| formula | case | method | remark | result |
|---|---|---|---|---|
| acetylacetone (enol) adsorbed on bare Mo(110) | coverage 0.89 per nm², intact | r2SCAN+rVV10 | - | surface distortion energy 0.24 eV; energy cost of distorting the adsorbate from its free geometry to its adsorbed geometry 2.55 eV; interaction energy of adsorbate and substrate frozen in their adsorbed geometries -5.70 eV; nonlocal dispersion contribution to the adsorption energy -0.74 eV |
| HfCp2Me2 adsorbed on amorphous SiO2 with 4.1 Si-CH3 per nm² | coverage 0.69 per nm², intact | r2SCAN+rVV10 | one small patch, and a learned potential made the glass | surface distortion energy 0.01 eV; energy cost of distorting the adsorbate from its free geometry to its adsorbed geometry 0.01 eV; interaction energy of adsorbate and substrate frozen in their adsorbed geometries -0.61 eV; nonlocal dispersion contribution to the adsorption energy -0.39 eV |
| InMe2(OiPr) adsorbed on hydroxylated α-Al2O3(0001), with 15.3 bridging OH per nm² | coverage 0.73 per nm², intact | r2SCAN+rVV10 | - | surface distortion energy 0.40 eV; energy cost of distorting the adsorbate from its free geometry to its adsorbed geometry 0.64 eV; interaction energy of adsorbate and substrate frozen in their adsorbed geometries -3.07 eV; nonlocal dispersion contribution to the adsorption energy -0.57 eV |
| MeOH adsorbed on fluorinated monoclinic HfO2(-111), with 18.3 F per nm² | coverage 0.76 per nm², intact | r2SCAN+rVV10 | the surface is metastable, as it has a lower form; a bond of the surface opens | surface distortion energy 0.64 eV; energy cost of distorting the adsorbate from its free geometry to its adsorbed geometry 0.05 eV; interaction energy of adsorbate and substrate frozen in their adsorbed geometries -2.03 eV; nonlocal dispersion contribution to the adsorption energy -0.24 eV; zero-point energy change upon adsorption (ΔZPE) 0.10 eV; highest harmonic vibrational frequency of the adsorbate 3398 1/cm |
| 3-hexyne adsorbed on bare TiN(100) | coverage 0.86 per nm², intact | r2SCAN+rVV10 | a bond of the surface opens | surface distortion energy 1.65 eV; energy cost of distorting the adsorbate from its free geometry to its adsorbed geometry 1.67 eV; interaction energy of adsorbate and substrate frozen in their adsorbed geometries -4.38 eV; nonlocal dispersion contribution to the adsorption energy -0.47 eV |
| Si(nPr)Cl3 adsorbed on bare Cu(111) | coverage 1.14 per nm², intact | r2SCAN+rVV10 | at best metastable, as a reacted form is lower in r2SCAN+rVV10 | surface distortion energy 0.01 eV; energy cost of distorting the adsorbate from its free geometry to its adsorbed geometry 0.02 eV; interaction energy of adsorbate and substrate frozen in their adsorbed geometries -0.75 eV; nonlocal dispersion contribution to the adsorption energy -0.55 eV |
| SiMe3(OEt) adsorbed on Si(100)-(2×1), with one OH and one H on each dimer, and every OH on the same side of the row | coverage 0.85 per nm², intact | r2SCAN+rVV10 | - | surface distortion energy 0.24 eV; energy cost of distorting the adsorbate from its free geometry to its adsorbed geometry 0.08 eV; interaction energy of adsorbate and substrate frozen in their adsorbed geometries -1.06 eV; nonlocal dispersion contribution to the adsorption energy -0.33 eV |
| RuO4(ads) on surface-fluorinated monoclinic-phase ZrO2(-111) with 18.0 F per 100 Å² | coverage 0.75 per nm², intact | r2SCAN+rVV10 | the surface is metastable, as it has a lower form | surface distortion energy 0.27 eV; energy cost of distorting the adsorbate from its free geometry to its adsorbed geometry 0.03 eV; interaction energy of adsorbate and substrate frozen in their adsorbed geometries -0.97 eV; nonlocal dispersion contribution to the adsorption energy -0.34 eV; zero-point energy change upon adsorption (ΔZPE) 0.03 eV; highest harmonic vibrational frequency of the adsorbate 1001 1/cm |
| SiMe2(NMe2)2 adsorbed on bare Si0.5Ge0.5(100), with buckled dimers (p(2×2)) | coverage 0.82 per nm², intact | r2SCAN+rVV10 | one random arrangement of the alloy; at best metastable, as a reacted form is lower in r2SCAN+rVV10 | surface distortion energy 0.47 eV; energy cost of distorting the adsorbate from its free geometry to its adsorbed geometry 0.54 eV; interaction energy of adsorbate and substrate frozen in their adsorbed geometries -2.72 eV; nonlocal dispersion contribution to the adsorption energy -0.57 eV |
| Si2H6 on an otherwise clean W(110) surface | coverage 0.88 per nm², intact | r2SCAN+rVV10 | partly dissociated, with a bond stretched by over 18%; at best metastable, as a reacted form is lower in r2SCAN+rVV10 | surface distortion energy 0.29 eV; energy cost of distorting the adsorbate from its free geometry to its adsorbed geometry 4.37 eV; interaction energy of adsorbate and substrate frozen in their adsorbed geometries -10.09 eV; nonlocal dispersion contribution to the adsorption energy -0.52 eV |
| atomic F adsorbed on hydroxylated β-Ga2O3(010), with 5.8 terminal OH and 5.8 bridging OH per nm² | coverage 0.73 per nm² | r2SCAN+rVV10 | a bond of the surface opens | surface distortion energy 3.13 eV; interaction energy of adsorbate and substrate frozen in their adsorbed geometries -5.43 eV; nonlocal dispersion contribution to the adsorption energy -0.10 eV; zero-point energy change upon adsorption (ΔZPE) 0.05 eV; highest harmonic vibrational frequency of the adsorbate 542 1/cm |
| CO/freestanding 1L-MoS2 with V_S in the top S plane at a concentration of 1 per 16 sites of that plane | coverage 0.72 per nm², intact | r2SCAN+rVV10 | not fully relaxed | surface distortion energy 0.13 eV; energy cost of distorting the adsorbate from its free geometry to its adsorbed geometry 0.18 eV; interaction energy of adsorbate and substrate frozen in their adsorbed geometries -1.49 eV; nonlocal dispersion contribution to the adsorption energy -0.22 eV; zero-point energy change upon adsorption (ΔZPE) 0.05 eV; highest harmonic vibrational frequency of the adsorbate 1719 1/cm |